Calculated properties

When Ca_i in a-C:H with 36 at.% H (charge +1, Fermi level at mid-gap, mean over cells' lowest sites) is calculated with PBEsol on r2SCAN geometries (remark: not checked against measurements; the glass is a bond-switching model; the glass settled further in some cells; charge or spin leaves the guest in some cells), the solution energy (against bulk Ca) is 0.31 eV and the solution energy (against a free Ca atom) is -1.80 eV.
We ran harmonic transition-state theory on RPBE//rev-vdW-DF2 on the reaction Mo(C6H6)* + O* → Mo* + cyclo[CH(O)CHCHCHCHCH]* on Mo(110) (remark: only an estimate, as no saddle converged) and found that its log10 of the forward rate constant in s⁻¹ (200 °C, per site at unit coverages) is -9.5, its log10 of the forward rate constant in s⁻¹ (300 °C, per site at unit coverages) is -5.6, its log10 of the forward rate constant in s⁻¹ (400 °C, per site at unit coverages) is -2.9 and its log10 of the backward rate constant in s⁻¹ (300 °C, per site at unit coverages) is 11.0.
We ran LAK on r2SCAN geometries on a Ga atom (neighbours O at 1.81, 1.82, 1.83 and 1.87 Å; nearest metal In at 2.97 Å; 3.51 Å from the defect) at interstitial H (charge 0; as H on metal; nearest metals Zn at 1.7 Å, Ga at 2.1 Å, Zn at 2.8 Å, Ga at 3.2 Å and In at 3.4 Å) in amorphous InGaZnO₄ cooled from the melt at 3 K/ps (remark: a learned potential made the glass; this form is never the stable one in HSE06) and found that its net s spin on the atom (in its PAW sphere) is -0.001 electrons, its net p spin on the atom (in its PAW sphere) is 0.000 electrons and its net d spin on the atom (in its PAW sphere) is 0.002 electrons.
We ran r2SCAN meta-GGA on O_i defect in amorphous In-Ga oxide, cation ratio In:Ga = 1:5 (at a site where it rests at charge 0 as a peroxide ion, with O bonded to Ga at 1.88 Å, In at 2.13 Å, and O bonded to Ga at 1.96 Å, Ga at 1.98 Å) (remark: a learned potential made the glass; not checked against measurements, and a related check on crystals missed; a single hole may be bound too weakly; one site in one model) and found that its effective correlation energy U is 0.05 eV.
We ran B2GP-PLYP-D3(BJ)//ωB97X-D3(BJ) on the gas-phase dissociation GeF4(SMe2) → GeF4 + Me2S (remark: not checked against measurements) and found that its bond dissociation energy at 0 K is 0.47 eV.
When the reaction HBr(g) → Br(surface) + 1/2 H2(g) on Br/Au(100) with 17.8 Br atoms nm⁻² adsorbed on the originally clean surface (1.34 nm² cell) is calculated with r2SCAN+rVV10 (remark: this method missed its lab check; a rebuilt layer, which a real surface needn't reach), the mean reaction energy (from zero up to this coverage) is -0.21 eV.
When the etch step (*Si)2SiF2 + F2(g) → (*Si)SiF3 + *SiF (F2 breaking the Si-Si back bond; once the site has reacted with 1 HF) on Si(100) 2×1 with both atoms of every dimer bearing one H (1.18 nm² cell) is calculated with HSE06-D3(BJ)//r2SCAN+rVV10 (remark: not checked against measurements), the reaction energy (from the separated reactants to the product) is -7.60 eV.
We ran ωB97M-V/C-PCM//B3LYP-D4 on the attack by the O atom of aqueous NH₂OH on SiO₂ (modeled by the SiF₃-OSi(OH)₃ cluster) with rupture of the Si–O bond (3 further explicit waters, etchant at 1 mol/L, associative path) (remark: this method missed its lab check) and found that its Gibbs energy of the product complex relative to the separated reactants (25 °C) is -2.4 kJ/mol.
When single Li atom on freestanding 1H-WS₂ monolayer with one S vacancy in the top S layer (where it lands from above) is calculated with r2SCAN+rVV10, the Bader charge of Li is 0.91 e, the Hirshfeld moment of Li is 0.02 μB, the net spin moment is 1 μB and the shortest Li-W distance is 2.90 Å.
We ran transition-state theory on optB88-vdW//r2SCAN+rVV10 on the reaction O-H* + MoO2Cl2 → O-MoO2Cl* + HCl at a full inhibitor layer of CF3C2H4SH (bound by CF3C2H4SH + OH* → C3H4SF3* + H2O; 2.7 per nm²), less one molecule per cell, on amorphous Al2O3 with 7.2 OH per nm² (1.11 nm² cell, gas at 10 Pa) (remark: not checked against measurements; from a constrained structure, not a true saddle; one patch of a glass that a learned potential made; the slab has a lower form; with estimated vibrations) and found that its log10 of the rate constant of the reaction from the adsorbed state in s⁻¹ (400 °C) is 3.8.
When gas-phase cleavage of the parent ion CH₂FCHF⁺ into the fragment ion C₂H₃F⁺ and atomic F (parent molecule: 1,2-difluoroethyl radical) is calculated with ωB97M-V//ωB97X-D3(BJ) (remark: not checked against measurements), the dissociation energy at 0 K is 3.66 eV.
When Ge-doped tetragonal Hf₀.₅Zr₀.₅O₂ (P42/nmc) with 6.25% of the cation sites substituted (clamped to the polar phase's (001) plane at -2% biaxial strain, in its own lowest orientation, one quasi-random Hf15Zr15Ge2O64 cell) is calculated with r2SCAN+rVV10 (remark: this method missed its lab check), the mean static permittivity (at fixed strain) is 38.6, the static permittivity normal to the film (at fixed strain, with its fourfold axis in the film's plane) is 52.5, the lowest principal static permittivity (at fixed strain) is 18.8, the middle principal static permittivity (at fixed strain) is 43.7 and the highest principal static permittivity (at fixed strain) is 53.3.
We ran DD-PBE0 on HSE06 geometries on the oxygen-phosphorus pair (Oᵢ–P_Si) in α-quartz SiO₂ (P3₂21) (charge 0, spin 1/2, about C2 symmetry, nucleus: O with 1 Si at 1.61 Å and 1 P at 1.65 Å, 2.14 Å from the atom with the most spin, mean of 2 alike) and found that its isotropic ¹⁷O hyperfine coupling a is -24.6 MHz, its axial ¹⁷O hyperfine coupling b (A∥ = a + 2b) is -18.4 MHz, its quadrupole coupling eQVzz/h of ¹⁷O is -7.09 MHz and its net spin on the atom (in its Voronoi cell) is 0.092 electrons.
When an O atom (bonded to 2 In and 3 Zn; 2.70 Å from the defect) at an O vacancy (charge +2; the missing O was bonded to 2 In and 2 Zn; nearest metals In at 2.2 Å, Zn at 2.5 Å, Zn at 2.5 Å, In at 2.7 Å and In at 3.2 Å) in amorphous In-Zn oxide (In:Zn = 1:3) is calculated with r2SCAN meta-GGA (remark: not checked against measurements; a learned potential made the glass; without the cell's charged background, about 0.2 eV higher per unit of positive charge; with the core hole its sign may differ), the initial-state O 1s binding-energy shift (relative to its element's mean in the defect-free film) is 0.40 eV and the initial-state O 1s binding-energy shift (relative to the same atom without the defect) is 0.15 eV.
When a threefold-coordinated N with a dangling bond (bonded to two Si and one Ga) near Si₃N₄/Al₀.₂₅Ga₀.₇₅N interfaces on polar Al₀.₂₅Ga₀.₇₅N faces (1.1 Å into the amorphous Si3N4 from interface 1, the metal face, (0001), of Al0.25Ga0.75N against Si3N4) is calculated with TASK (remark: one site in one model; one charge is only metastable; the glass itself may hold the carrier; the same calculation in HSE06 missed its lab check), the transition level above valence band of Al0.25Ga0.75N (+1/0) is 0.70 eV.
We ran PBE0-D3(BJ)/SMD//B3LYP-D4 with no outer waters and a literature proton hydration energy on the formation of [Al(OH)₂(H₂O)₃]⁺(aq) from [Al(OH)(H₂O)₅]²⁺(aq) with release of H⁺ and H₂O into solution (remark: the same calculation in ωB97M-V/SMD missed its lab check; the method's mean absolute error on like measurements is 4.1 log units) and found that its pKa at 25 °C is 1.1.